Calculated properties

[ωB97M-V/SMD//B3LYP-D4] Si etch reaction in which HF2⁻(aq) accompanied by NH4⁺(aq) cleaves the Si-Si bond of the model cluster Si(SiH3)2(OH)-SiH3, reactants plus 3 explicit H2O, preformed etchant complex conc. 1 M, associative mechanism (remark: this method missed its lab check): gas-phase electronic contribution to ΔG‡ at 25 °C = 57.7 kJ mol⁻¹, continuum solvation contribution to the Gibbs energy of activation at 25 °C = -20.6 kJ mol⁻¹, zero-point vibrational energy (ZPVE) contribution to the Gibbs energy of activation at 25 °C = 0.8 kJ mol⁻¹, thermal correction to ΔH‡ at 25 °C (ZPE not included) = 2.0 kJ mol⁻¹, −TΔS contribution to ΔG‡ at 25 °C = 47.5 kJ mol⁻¹
[RPBE] titanium aluminum carbide 312 MAX phase (remark: not checked against measurements): (ħω_p,a)² = 14.0 eV², ħ²ω_p² (Drude, E ∥ c) = 2.44 eV²
[r2SCAN on r2SCAN+rVV10 geometries] hydroxyl-terminated α-Al2O3(0001) at a bridging OH coverage of 15.3 nm⁻², surface O atom (bonded to H and Al, and to Ta of the adsorbate; donating an H bond to O; 0.8 Å above the adsorbate-free surface's top heavy atom) beside intact adsorbed TaCl5, surface concentration Γ = 0.73 nm⁻² (remark: a bond of the surface opens): atoms-in-molecules (AIM) charge on O in the ground state = -1.34 e, q_Bader(O) with the core hole (hole charge included) = -0.86 e
[HSE06 on r2SCAN geometries] amorphous indium gallium oxide with an atomic In:Ga ratio of 1:5, O atom (bonded to 3 Ga; 2.70 Å from the defect) at interstitial H (charge -1; as H on metal; nearest metals Ga at 1.5 Å, Ga at 2.5 Å, In at 2.5 Å, Ga at 3.0 Å and Ga at 3.2 Å) (remark: such values missed their lab check; a learned potential made the glass; usually not the lowest form at this charge; includes a lasting rearrangement of the glass): NQCC C_Q for ¹⁷O = 4.20 MHz
[harmonic transition-state theory on r2SCAN+rVV10//rev-vdW-DF2] the reaction Al(CH3)2BrCl* → Al(CH3)2Cl* + Br* on Al-terminated Al3Ti(110) (remark: the same calculation in rev-vdW-DF2 missed its lab check on barriers): log10 of the rate constant of the forward reaction in s⁻¹ at 200 °C = 7.0, log10 of the rate constant of the forward reaction in s⁻¹ at 300 °C = 8.0, log10 of the rate constant of the forward reaction in s⁻¹ at 400 °C = 8.7
[ωB97M-V with measured sublimation enthalpies] reaction Mo(N(CH3)2)4(g) + 16/3 O3(g) → Mo(s) + 8 CO2(g) + 12 H2(g) + 2 N2(g) (remark: this method missed its lab check): ΔH(298 K) of reaction = -42.83 eV
[hybrid DFT (HSE06)] 3C-SiC (space group F-43m), Nb on C's site: closest niobium–carbon distance, charge state +3 = 2.11 angstrom, off-center displacement of Nb (charge state +3) = 1.34 angstrom, closest niobium–carbon distance, charge state +2 = 2.25 angstrom, off-center displacement of Nb (charge state +2) = 1.13 angstrom, closest niobium–silicon distance, charge state +1 = 2.28 angstrom, off-center displacement of Nb (charge state +1) = 0.98 angstrom
[ωB97M-V/SMD//B3LYP-D4] SiF-NH + HF/H3O⁺ reaction (aq, Si–N cleavage, corner site of the Si4(NH)6 cage model of silicon nitride, other corners bearing H), 1 M pre-complexed etchant, +3 explicit H2O, associative route, alternative to the lowest route found (remark: this method missed its lab check; ωB97M-V's Si-N barriers are far below those from measured etch rates): ΔG‡ at 25 °C (maximum rise in G from the reactants or any prior minimum) = 19.8 kJ mol⁻¹
[a collision-limit estimate on r2SCAN-D4//PBE0-D3(BJ)] gas-phase reaction SiH2Cl2 → SiHCl2 + H (remark: not checked against measurements): upper limit of log10 k∞ (k∞ in s⁻¹) at 200 °C = -22.9, upper limit of log10 k∞ (k∞ in s⁻¹) at 300 °C = -15.9, upper limit of log10 k∞ (k∞ in s⁻¹) at 400 °C = -11.0
[DFT (PBEsol)] vacancy-compensated Al-doped Pca2₁ ZrO2, Al on 6.25% of cation sites and vacancies on 1.56% of O sites, in-plane lattice fixed to the polar phase's (111) plane at +1% biaxial strain, most stable orientation of this phase, one Zr30Al2O63 special quasirandom structure (remark: not checked against measurements): shortest edge length of the pseudo-cubic unit cell = 5.045 angstrom, bpc (apc ≤ bpc ≤ cpc) = 5.062 angstrom, longest edge of the pseudocubic cell = 5.269 angstrom
[ωB97M-V/C-PCM//B3LYP-D4] Si-Cl hydrolysis (aq., NH3-assisted, Si(SiH3)3-Cl cluster for post-halogen-etch Si), plus 3 explicit H2O, etchant conc. 1 M, proceeding associatively (remark: this method missed its lab check; in ωB97M-V/SMD it lies below a neighboring minimum, so is no barrier from that side): free energy at 25 °C of the transition state TS2 for Si–Cl cleavage with 2-fold H transfer relative to the reactants at infinite separation = 14.0 kJ mol⁻¹
[optB88-vdW//rev-vdW-DF2] adsorbed SiN on Rh(211) (remark: the same calculation in rev-vdW-DF2 missed its lab check): formation energy relative to NH3(g), SiH4(g) and H2(g) = -1.53 eV
[r2SCAN+rVV10] pseudomorphic gold on molybdenum (110): lower principal misfit strain (positive if stretched) (against its own fcc (111)) = -11.5 %, higher principal misfit strain (positive if stretched) (against its own fcc (111)) = 8.4 %, biaxial misfit strain relative to bcc (110) at equal atomic volume (tensile positive) = -3.4 %
[HSE06 on r2SCAN geometries] amorphous gallium zinc oxide with an atomic Ga:Zn ratio of 5:1, O atom (neighbours Ga at 1.87 Å (which has 4 O), Ga at 1.91 Å (4 O), Ga at 2.07 Å (5 O); H at 2.00 Å; 2.0 Å from the defect) at interstitial H (charge 0; as H on metal; nearest metals Ga at 2.0 Å, Ga at 2.1 Å, Ga at 2.3 Å, Ga at 2.5 Å and Ga at 3.0 Å) (remark: a learned potential made the glass; this form is never the stable one in HSE06): spin-up minus spin-down s-electron count in the atomic PAW sphere = 0.008 electrons, spin-up minus spin-down p occupancy of the atom's PAW sphere = 0.139 electrons
[HSE06 on r2SCAN geometries] a-InGaZnO (In:Ga:Zn = 1:3:6), O atom (bonded to 1 Ga and 3 Zn; 3.76 Å from the defect) at interstitial H (charge +1; as a hydroxyl; nearest metals Ga at 2.4 Å, In at 2.6 Å, In at 2.6 Å, Zn at 2.7 Å and Zn at 2.9 Å) (remark: such values missed their lab check; a learned potential made the glass): NQCC C_Q for ¹⁷O = -2.27 MHz
[DFT (r2SCAN)] a-InGaZnO (In:Ga:Zn = 2:3:1), O vacancy (charge +1; the missing O was bonded to 2 In and 1 Ga; nearest metals Ga at 1.8 Å, In at 2.5 Å, In at 2.5 Å, Zn at 2.9 Å and Ga at 3.0 Å) (remark: not checked against measurements; a learned potential made the glass; it may ionize in a larger cell; this form is never the stable one in HSE06): rms width of the whole ESR spectrum from In, Ga and H hyperfine coupling = 116.9 mT, standard deviation of the complete electron paramagnetic resonance line shape from hyperfine coupling to all indium, gallium and hydrogen nuclei but the single largest contributor = 55.6 mT, spin participation number divided by the number of atoms in the cell (N ≈ 170) = 0.036